Calculated properties

crystal & symmetry & system & theory & result \\
\hline
MgZn₂N₂ & P3̄m1 & - & PW91 & volume 11.2 Å³/atom \\
Mo2SSeTe2 & P3m1 & -2% biaxial strain in the (0001) plane & LDA & volume 20.1 Å³/atom \\
Ti₂N₂O & Cmc2₁ & - & SCAN & electron effective mass 0.92 m_e \\
RbLiTa₂O₆ & Pmm2 & uniaxial strain ε = -1% along [100] & SCAN & electron effective mass 0.48 m_e \\